* Mg7ZnGe4 (P-43m): DFT-HSE06 (remark: without LO-TO splitting) ω_max(Γ) 332 cm-1
* TlCoCl3 (P63/mmc), -2.4% biaxial strain in the (10-10) plane: DFT-PBEsol (remark: without LO-TO splitting) ω_max(Γ) 272 cm-1